{"compound": "SnBa2GeO6", "space_group": "P2_1, no. 4", "method": "hybrid DFT (HSE06)", "reciprocal of the direction-averaged inverse hole effective mass [m₀]": 3.644, "alloy formation enthalpy from the P212121 parent compounds BaGeO3 and BaSnO3 [meV/atom]": 19.04}